Simulation summary

crystal	symmetry	case	theory	result
clean Y₂O₃(111) surface of the bixbyite phase	-	top Y atom (originally bonded to 5 O) carrying 2 OCH3 (the surface has 2 H on its O atoms), 1.94 nm^2 surface supercell	r2SCAN+rVV10	Bader charge of the Y atom 2.17 e; total Bader charge of the ligands -1.62 e; outward displacement of the Y atom -0.05 Å; length of the Y atom's shortest bond to the surface 2.12 Å; number of the Y atom's remaining bonds to the surface 3
alpha-TeO2	P41212	Y on Te's site	r2SCAN	Bader charge of the Y atom (defect charge +1) 2.34 e
ordered GeSe₀.₂₅S₀.₇₅	#2	germanium-site yttrium, ordered alloy, Wyckoff position 2i, coordinated by 3 S at an average distance of 2.44 Å	r2SCAN+rVV10	Bader charge of the Y atom (defect charge +1) 2.00 e